Calculated properties

Q: What does LAK on r2SCAN geometries give for a Ga atom (bonded to 5 O; 2.86 Å from the defect) at interstitial H (charge -1; as H on metal; nearest metals In at 1.8 Å, Ga at 2.3 Å, Ga at 2.9 Å, In at 3.0 Å and Ga at 3.2 Å) in amorphous In-Ga oxide (In:Ga = 1:1) (remark: such values missed their lab check; a learned potential made the glass; usually not the lowest form at this charge)?
A: The ⁷¹Ga quadrupole coupling constant (C_Q) is 11.5 MHz.

Task: estimate the LAK on r2SCAN geometries result for a Ga atom (bonded to 6 O at 1.92 to 2.22 Å) in glassy InGaZnO₄ (quenched structure 6, no defects) (remark: such values missed their lab check; a learned potential made the glass).
Answer: ⁷¹Ga quadrupole coupling constant (C_Q) 12.2 MHz

Q: What does HSE06 on r2SCAN geometries give for a Ga atom (bonded to 4 O; 3.76 Å from the defect) at an O vacancy (charge 0; the missing O was bonded to 3 Ga; nearest metals Ga at 1.6 Å, Ga at 1.6 Å, Ga at 1.9 Å, Ga at 3.4 Å and Ga at 3.5 Å) in glassy Ga₂O₃ (remark: such values missed their lab check; a learned potential made the glass)?
A: The ⁷¹Ga quadrupole coupling constant (C_Q) is 9.6 MHz.

Task: estimate the r2SCAN result for a Ga atom (bonded to 4 O; 2.34 Å from the defect) at interstitial H (charge -1; as a hydroxyl; nearest metals Ga at 2.3 Å, Zn at 2.3 Å, In at 2.6 Å, Ga at 2.8 Å and Ga at 3.0 Å) in amorphous oxide with a metal composition of In:Ga:Zn = 1:2:1 (remark: such values missed their lab check; a learned potential made the glass; it may ionize in a larger cell; metals trap two of the electrons, and in HSE06 such forms are almost never as stable as charge +1).
Answer: ⁷¹Ga quadrupole coupling constant (C_Q) -16.2 MHz and electric-field-gradient (EFG) asymmetry η 0.35

Q: What does HSE06 on r2SCAN geometries give for a Ga atom (neighbours O at 1.85, 1.85 and 1.91 Å; H at 1.55 Å; nearest metal Ga at 2.73 Å; 1.55 Å from the defect) at interstitial H (charge -1; as H on metal; nearest metals Ga at 1.5 Å, Ga at 2.0 Å, Ga at 3.2 Å, Zn at 3.3 Å and Ga at 3.6 Å) in amorphous Ga-Zn-O with Ga:Zn = 5:1 (remark: such values missed their lab check; a learned potential made the glass; usually not the lowest form at this charge; includes a lasting rearrangement of the glass; the sign means little, as η is near 1)?
A: The ⁷¹Ga quadrupole coupling constant (C_Q) is -25.7 MHz and the electric-field-gradient (EFG) asymmetry η is 0.94.

Task: estimate the LAK on r2SCAN geometries result for a Ga atom (with a share of the trapped electrons; neighbours O at 1.86, 1.89 and 1.97 Å; nearest metal Ga at 2.58 Å; 1.31 Å from the defect) at an O vacancy (charge 0; the missing O was bonded to 2 Ga and 1 Zn; nearest metals Ga at 1.3 Å, Ga at 1.3 Å, Zn at 3.0 Å, Zn at 3.0 Å and Zn at 3.5 Å) in amorphous oxide with a metal composition of In:Ga:Zn = 1:3:6 (remark: such values missed their lab check; a learned potential made the glass; includes a lasting rearrangement of the glass).
Answer: ⁷¹Ga quadrupole coupling constant (C_Q) 18.4 MHz and electric-field-gradient (EFG) asymmetry η 0.59

Q: What does HSE06 on r2SCAN geometries give for a Ga atom (bonded to 4 O; 3.35 Å from the defect) at an O vacancy holding one H (charge +1; as H on metal; the missing O was bonded to 4 In; nearest metals In at 2.1 Å, In at 2.3 Å, In at 2.3 Å, In at 2.5 Å and Ga at 3.5 Å) in amorphous oxide with a metal composition of In:Ga:Zn = 3:1:2 (remark: such values missed their lab check; a learned potential made the glass)?
A: The ⁷¹Ga quadrupole coupling constant (C_Q) is 19.1 MHz.

Q: What does HSE06 on r2SCAN geometries give for a Ga atom (bonded to 4 O; 2.51 Å from the defect) at interstitial H (charge +1; as a hydroxyl; nearest metals Ga at 2.3 Å, Ga at 2.4 Å, Ga at 2.5 Å, Ga at 2.8 Å and Ga at 3.4 Å) in amorphous In-Ga-O with In:Ga = 1:5 (remark: such values missed their lab check; a learned potential made the glass; includes a lasting rearrangement of the glass; the sign means little, as η is near 1)?
A: The ⁷¹Ga quadrupole coupling constant (C_Q) is -14.7 MHz.

Q: What does LAK on r2SCAN geometries give for a Ga atom (with a share of the trapped electrons; neighbours O at 1.84, 1.85 and 1.87 Å; nearest metal In at 2.70 Å; 1.59 Å from the defect) at an O vacancy (charge 0; the missing O was bonded to 2 In and 1 Ga; nearest metals Ga at 1.6 Å, In at 1.7 Å, In at 2.2 Å, Zn at 2.7 Å and Ga at 2.7 Å) in amorphous oxide with a metal composition of In:Ga:Zn = 1:3:2 (remark: such values missed their lab check; a learned potential made the glass)?
A: The ⁷¹Ga quadrupole coupling constant (C_Q) is -9.5 MHz and the electric-field-gradient (EFG) asymmetry η is 0.65.

Q: What does HSE06 on r2SCAN geometries give for a Ga atom (bonded to 4 O; 3.19 Å from the defect) at an O vacancy holding one H (charge +1; as H on metal; the missing O was bonded to 2 Ga and 1 Zn; nearest metals Ga at 1.8 Å, Zn at 2.0 Å, Ga at 2.5 Å, Zn at 3.1 Å and Ga at 3.3 Å) in amorphous Ga-Zn oxide (Ga:Zn = 2:1) (remark: such values missed their lab check; a learned potential made the glass)?
A: The ⁷¹Ga quadrupole coupling constant (C_Q) is -15.8 MHz.

Q: What does LAK on r2SCAN geometries give for a Ga atom (bonded to 4 O; 3.98 Å from the defect) at an O vacancy holding one H (charge -1; as H on metal; the missing O was bonded to 2 In and 1 Ga; nearest metals In at 2.0 Å, In at 2.0 Å, In at 3.4 Å, In at 3.4 Å and In at 3.5 Å) in amorphous In-Ga-O with In:Ga = 3:1 (remark: such values missed their lab check; a learned potential made the glass; metals trap two of the electrons, and in HSE06 such forms are almost never as stable as charge +1)?
A: The ⁷¹Ga quadrupole coupling constant (C_Q) is 14.8 MHz.

Task: estimate the HSE06 on r2SCAN geometries result for a Ga atom (bonded to 4 O; 2.29 Å from the defect) at interstitial H (charge -1; as a hydroxyl; nearest metals Ga at 2.3 Å, Zn at 2.4 Å, Ga at 2.7 Å, Ga at 2.8 Å and Zn at 2.9 Å) in amorphous Ga-Zn-O with Ga:Zn = 1:2 (remark: such values missed their lab check; a learned potential made the glass; metals trap two of the electrons, and in HSE06 such forms are almost never as stable as charge +1).
Answer: ⁷¹Ga quadrupole coupling constant (C_Q) 22.1 MHz

Task: estimate the LAK on r2SCAN geometries result for a Ga atom (bonded to 4 O; 2.23 Å from the defect) at an O vacancy (charge +2; the missing O was bonded to 2 Ga and 1 Zn; nearest metals Zn at 1.9 Å, Ga at 2.2 Å, Zn at 2.5 Å, Zn at 2.6 Å and Ga at 2.9 Å) in amorphous oxide with a metal composition of In:Ga:Zn = 1:1:2 (remark: such values missed their lab check; a learned potential made the glass; includes a lasting rearrangement of the glass).
Answer: ⁷¹Ga quadrupole coupling constant (C_Q) 29.8 MHz

Q: What does LAK on r2SCAN geometries give for a Ga atom (bonded to 4 O; 3.34 Å from the defect) at interstitial H (charge -1; as H on metal; nearest metals Zn at 1.7 Å, Zn at 1.9 Å, Zn at 2.3 Å, Zn at 2.8 Å and Zn at 3.0 Å) in amorphous Ga-Zn-O with Ga:Zn = 1:1 (remark: such values missed their lab check; a learned potential made the glass; usually not the lowest form at this charge; includes a lasting rearrangement of the glass)?
A: The ⁷¹Ga quadrupole coupling constant (C_Q) is 8.5 MHz.

Q: What does r2SCAN with semicore states give for a Ga atom (bonded to 4 O at 1.82 to 1.94 Å) in amorphous oxide with a metal composition of In:Ga:Zn = 2:2:1 (quenched structure 1, no defects) (remark: such values missed their lab check; a learned potential made the glass)?
A: The ⁷¹Ga quadrupole coupling constant (C_Q) is 22.5 MHz.

Q: What does HSE06 on r2SCAN geometries give for a Ga atom (neighbours O at 1.84, 1.85 and 1.87 Å; H at 1.55 Å; nearest metal Zn at 2.94 Å; 1.55 Å from the defect) at interstitial H (charge -1; as H on metal; nearest metals Ga at 1.5 Å, Zn at 1.7 Å, Ga at 2.9 Å, Ga at 3.3 Å and Ga at 3.4 Å) in amorphous oxide with a metal composition of In:Ga:Zn = 1:4:1 (remark: such values missed their lab check; a learned potential made the glass; usually not the lowest form at this charge; the sign means little, as η is near 1)?
A: The ⁷¹Ga quadrupole coupling constant (C_Q) is 10.9 MHz and the electric-field-gradient (EFG) asymmetry η is 0.93.